Compound  Symmetry  Case  Method  Remark  Isotropic part of the ⁸⁹Y hyperfine tensor [MHz]  ⁸⁹Y uniaxial hyperfine constant (A∥ − a_iso)/2 [MHz]
cubic Y2O3  Ia-3  Ge on Y's site next to interstitial O, charge 0, spin 1/2, on the Y site with 6 O at a mean 2.28 Å, about C1 symmetry, nucleus: Y with 7 O at 2.18 to 2.61 Å, 2.18 Å from the atom with the most spin  r2SCAN on HSE06 geometries  this charge is never the stable one; the isotropic part lacks core polarization  2.52  -0.45